Calculated properties

Calculations on an O atom (bonded to 1 In and 2 Zn; 3.75 Å from the defect) at an O vacancy (charge +2; the missing O was bonded to 1 In and 3 Zn; nearest metals In at 2.2 Å, Zn at 2.3 Å, Zn at 2.4 Å, Zn at 2.5 Å and Ga at 3.6 Å) in low-density amorphous structure of InGaZnO<sub>4</sub> at 5.24 grams per cubic centimetre with HSE06 on r²SCAN geometries (remark: such values missed their lab check; a learned potential made the glass; includes a lasting rearrangement of the glass; the sign means little, as η is near 1) yield a quadrupole coupling C_Q of ¹⁷O of 4.32 MHz.